First-principles data

[r2SCAN meta-GGA] hexagonal Zr₂Ti₂GaC₃ [P6₃/mmc, hexagonal], Sᵢ (remark: with one Ga atom pushed out of its site, with the framework broken): S–host binding energy for a single guest atom = 1.24 eV
[r2SCAN meta-GGA] Ta6CN2 [P-31m], interstitial S: S–host binding energy for a single guest atom = -2.05 eV, volume occupied by a single inserted S atom = 13.5 Å^3, M_tot(host cell + one S atom) − M_tot(host cell) = 0.00 μ_B
[r2SCAN meta-GGA] triclinic Cu₂₃Ag₁₇ [P1, triclinic], Sᵢ: S–host binding energy for a single guest atom = -0.30 eV, volume occupied by a single inserted S atom = 22.9 Å^3, M_tot(host cell + one S atom) − M_tot(host cell) = 0.00 μ_B
[r2SCAN meta-GGA] orthorhombic Nb₅Ge [Cmmm, orthorhombic], Sᵢ: S–host binding energy for a single guest atom = -0.08 eV, volume occupied by a single inserted S atom = 19.4 Å^3, M_tot(host cell + one S atom) − M_tot(host cell) = 0.00 μ_B
[r2SCAN meta-GGA] rhombohedral HfTaC₂ [R3̄m, rhombohedral], Sᵢ (remark: with one C atom pushed out of its site, with the framework broken): S–host binding energy for a single guest atom = -5.40 eV
[r2SCAN meta-GGA] tetragonal Nb₃B₂ [P4/mbm, tetragonal], Sᵢ (remark: with one B atom pushed out of its site, sensitive to the k-mesh, with the framework broken): S–host binding energy for a single guest atom = -3.27 eV
[r2SCAN meta-GGA] rhombohedral Ba₄HfO₆ [R3̄c, rhombohedral], Sᵢ: S–host binding energy for a single guest atom = -1.07 eV, volume occupied by a single inserted S atom = 26.9 Å^3, M_tot(host cell + one S atom) − M_tot(host cell) = 0.00 μ_B
[r2SCAN meta-GGA] orthorhombic Zr₃NiAs₂ [Pnma, orthorhombic], Sᵢ: S–host binding energy for a single guest atom = 1.33 eV, volume occupied by a single inserted S atom = 21.2 Å^3, M_tot(host cell + one S atom) − M_tot(host cell) = 0.00 μ_B
[r2SCAN meta-GGA] rhombohedral Sc₂O₃ (scandium oxide) [R3̄c, rhombohedral], Sᵢ: S–host binding energy for a single guest atom = -4.45 eV, volume occupied by a single inserted S atom = 13.3 Å^3, M_tot(host cell + one S atom) − M_tot(host cell) = 0.00 μ_B
[r2SCAN meta-GGA] hexagonal Hf₃ZrN₄ [P6₃/mmc, hexagonal], Sᵢ (remark: with one N atom pushed out of its site, with the framework broken): S–host binding energy for a single guest atom = -4.71 eV
[r2SCAN meta-GGA] orthorhombic MgZr₃O [Cmcm, orthorhombic], Sᵢ (remark: with one O atom pushed out of its site, with the framework broken): S–host binding energy for a single guest atom = 2.37 eV
[r2SCAN meta-GGA] rhombohedral PtSi₆₄ [R3̄m, rhombohedral], Sᵢ (remark: with the framework broken): S–host binding energy for a single guest atom = -1.31 eV